Calculated properties

Compound & Space group & System & Method & Remark & Result \\
\hline
trigonal WVS₃Te & #156 & phosphorus atom occupying a sulfur lattice site (P_S) (site 5 of 6), 1/18 substitution & rVV10 & - & electronic DOS in a window of about ±0.4 eV centered on the Fermi energy 0.355 states/eV per atom; degree of spin polarisation around E_F -13.85 %; net spin magnetisation per cell 2.483 Bohr magnetons; largest local spin magnetic moment μ_spin 0.701 Bohr magnetons \\
NbAgIn2 & P4/mmm & neutral Nb interstitial, 32-atom cell & HSE06 & - & electronic DOS in a window of about ±0.4 eV centered on the Fermi energy 0.302 states/eV per atom \\
rhombohedral Ge₃Bi₂S₆ & #160 & neutral native bismuth interstitial (Biᵢ), 33 atoms per supercell & HSE06 & - & electronic DOS in a window of about ±0.4 eV centered on the Fermi energy 0.130 states/eV per atom \\
tetragonal NiCu₅Al₂ & #123 & neutral antisite copper on the aluminum sublattice (CuAl) (next to 8 Cu and 4 Ni), 32 atoms per supercell & r²SCAN & - & electronic DOS in a window of about ±0.4 eV centered on the Fermi energy 0.363 states/eV per atom \\
tetragonal La₂Zn₇Ga & #115 & neutral zinc vacancy defect (VZn) (site 5 of 5), 30 atoms per supercell & HSE06 & - & electronic DOS in a window of about ±0.4 eV centered on the Fermi energy 0.489 states/eV per atom \\
monoclinic Pt₂Cu₃ & #6 & - & HSE06 & - & electronic DOS in a window of about ±0.4 eV centered on the Fermi energy 0.356 states/eV per atom \\
trigonal CrTiHfN₃ & #156 & - & LDA & not the ground state & electronic DOS in a window of about ±0.4 eV centered on the Fermi energy 0.460 states/eV per atom; degree of spin polarisation around E_F 12.66 %; largest local spin magnetic moment μ_spin 2.150 Bohr magnetons \\
rock-salt hafnium nitride & #225 & cadmium atom occupying a hafnium lattice site (CdHf), 6.25% Cd substitution & rev-vdW-DF2 & - & electronic DOS in a window of about ±0.4 eV centered on the Fermi energy 0.277 states/eV per atom \\
rock-salt titanium nitride & #225 & platinum atom occupying a titanium lattice site (PtTi), 1/27 substitution & HISS & - & electronic DOS in a window of about ±0.4 eV centered on the Fermi energy 0.252 states/eV per atom \\
TaSnS4 & C2/m & - & r²SCAN+D3(BJ) & - & electronic DOS in a window of about ±0.4 eV centered on the Fermi energy 0.311 states/eV per atom \\
Ca3In12Sn & P4/mmm & - & r²SCAN+rVV10 & - & electronic DOS in a window of about ±0.4 eV centered on the Fermi energy 0.446 states/eV per atom \\
hexagonal ZrZn₃ & #194 & neutral zirconium vacancy defect (VZr), 24 atoms per supercell & PBEsol & - & electronic DOS in a window of about ±0.4 eV centered on the Fermi energy 0.430 states/eV per atom \\